DFT results

With DFT-LDA, we obtain for MgAu2Bi [No. 123] (remark: doubtful: it includes the strain energy of another functional's geometry) a formation energy of -0.29 eV per atom.
Calculations on the (010) surface of RbAgHgSe2 [C2/m] (8.8 Å film) with r²SCAN+D4 yield a calculated band gap of 1.58 eV.
With DFT (PBEsol), we obtain for Hf2IrSi2 [No. 127] a volume of 15.9 Å³ per atom.
Calculations on Au5Cu3(110) [No. 123] (6.0 Å film) with DFT (PBEsol) yield a work function of 5.10 eV.
With PET-OMAD-S (machine-learned potential), we obtain for the (100) surface of Rb2AuCuTe2 [C2/m] (8.0 Å film) a surface energy of 0.05 J/m².
Calculations on Sc4InC2S(11-20) [No. 187] (6.7 Å film) with HISS yield a calculated band gap of 0.00 eV.
With DFT (r2SCAN), we obtain for Sr2Cu2SbAs [Imma] a volume of 23.9 Å³ per atom.
Calculations on ZrTa2NbN4 [No. 99] with r²SCAN+SOC yield a density of states within about 0.4 eV of the Fermi level of 0.382 states/eV per atom.